formula; case; method; remark; result
amorphous In-Ga-Zn oxide (In:Ga:Zn = 2:1:3); "Zn atom (bonded to 4 O; 3.28 Å from the defect) at interstitial H (charge -1; as H on metal; nearest metals Zn at 1.6 Å, Zn at 1.7 Å, Ga at 2.5 Å, Zn at 2.5 Å and Ga at 3.0 Å)"; r²SCAN; "such values missed their lab check; a learned potential made the glass; usually not the lowest form at this charge"; "C_Q (e²qQ/h) of ⁶⁷Zn 22.3 MHz; electric-field-gradient (EFG) asymmetry η 0.34"
amorphous indium-zinc oxide (1:3 In:Zn); "Zn atom (bonded to 3 O; to 4 O without the defect; 2.48 Å from the defect) at an O vacancy (charge 0; the missing O was bonded to 1 In and 3 Zn; nearest metals In at 1.7 Å, Zn at 1.8 Å, Zn at 2.1 Å, Zn at 2.5 Å and In at 3.3 Å)"; HSE06 on r²SCAN geometries; "such values missed their lab check; a learned potential made the glass; it may ionize in a larger cell"; C_Q (e²qQ/h) of ⁶⁷Zn 54.6 MHz
amorphous indium-zinc oxide (1:2 In:Zn); "Zn atom (bonded to 4 O; 3.87 Å from the defect) at interstitial H (charge -1; as H on metal; nearest metals Zn at 1.7 Å, Zn at 1.7 Å, Zn at 2.6 Å, Zn at 2.7 Å and Zn at 2.9 Å)"; HSE06 on r²SCAN geometries; "such values missed their lab check; a learned potential made the glass; usually not the lowest form at this charge; includes a lasting rearrangement of the glass"; C_Q (e²qQ/h) of ⁶⁷Zn -26.3 MHz
amorphous gallium-zinc oxide (1:5 Ga:Zn); "Zn atom (bonded to 4 O; 3.35 Å from the defect) at interstitial H (charge -1; as H on metal; nearest metals Zn at 1.7 Å, Ga at 1.8 Å, Zn at 2.2 Å, Zn at 3.0 Å and Zn at 3.1 Å)"; r²SCAN; "such values missed their lab check; a learned potential made the glass; usually not the lowest form at this charge"; "C_Q (e²qQ/h) of ⁶⁷Zn 12.2 MHz; electric-field-gradient (EFG) asymmetry η 0.65"
amorphous gallium-zinc oxide (1:2 Ga:Zn); Zn atom (bonded to 4 O at 1.90 to 2.04 Å), defect-free, quenched sample 3; LAK on r²SCAN geometries; "such values missed their lab check; a learned potential made the glass"; C_Q (e²qQ/h) of ⁶⁷Zn -14.9 MHz
amorphous gallium-zinc oxide (1:1 Ga:Zn); "Zn atom (bonded to 4 O; 3.34 Å from the defect) at an O vacancy holding one H (charge -1; as H on metal; the missing O was bonded to 2 Ga and 2 Zn; nearest metals Ga at 1.7 Å, Zn at 2.1 Å, Ga at 2.3 Å, Zn at 2.4 Å and Zn at 2.8 Å)"; r²SCAN; "such values missed their lab check; a learned potential made the glass; it may ionize in a larger cell; metals trap two of the electrons"; "C_Q (e²qQ/h) of ⁶⁷Zn -16.7 MHz; electric-field-gradient (EFG) asymmetry η 0.63"
amorphous In-Zn oxide (In:Zn = 2:1); Zn atom (bonded to 4 O at 1.92 to 2.10 Å), defect-free, quenched sample 5; r²SCAN with semicore states; "such values missed their lab check; a learned potential made the glass"; C_Q (e²qQ/h) of ⁶⁷Zn 22.9 MHz
amorphous indium-zinc oxide (1:5 In:Zn); Zn atom (bonded to 4 O at 1.93 to 2.00 Å), defect-free, quenched sample 5; r²SCAN with semicore states; "such values missed their lab check; a learned potential made the glass"; C_Q (e²qQ/h) of ⁶⁷Zn -16.3 MHz